First-principles data

Calculations on SbSe (No. 164) with optPBE-vdW yield a frequency of the lowest Γ-point optical mode (negative values denote imaginary frequencies) of 16.42 cm-1. With TASK, we obtain for BiLi2SbSe4 (No. 10) an electron band mass of 0.26 mₑ. Calculations on NbRuNiCu (Pmmm) with DFT-PBEsol yield a θD from elastic constants of 457.8 K. With DFT-PBEsol, we obtain for ordered PbS0.2Se0.8 (No. 160) an electron band mass of 0.36 mₑ. Calculations on massicot (PbO) with SCAN+rVV10 yield a ΔEf of -1.21 eV atom⁻¹. In experiments on it, the formation enthalpy is -218.1 kJ/mol (massicot, 298.15 K). With DFT (r2SCAN), we obtain for Ga2Mg2O5 (No. 160) (remark: without LO-TO splitting) a top zone-centre optical mode of 699 cm-1. With hybrid DFT (HSE06), we obtain for HfScN (No. 187) a ΔEf of -1.28 eV atom⁻¹. With Stillinger-Weber (force field), we obtain for Hg2SeTe (P3m1) (+0.75% uniaxial strain along [1-100]) a frequency of the lowest Γ-point optical mode (negative values denote imaginary frequencies) of 27.87 cm-1. With DSH, we obtain for H2Sn2SOI2 (No. 8) a calculated Eg (direct) of 3.002 eV. Calculations on Hf3N (No. 182) with DFT (r2SCAN) yield a frequency of the lowest Γ-point optical mode (negative values denote imaginary frequencies) of 87.50 cm-1. Calculations on SnSi11 (No. 25) with DFT (r2SCAN) (remark: without LO-TO splitting) yield a top zone-centre optical mode of 508 cm-1. Calculations on InAlBP3 (Cm) with hybrid DFT (HSE06) yield a calculated Eg (direct) of 1.441 eV.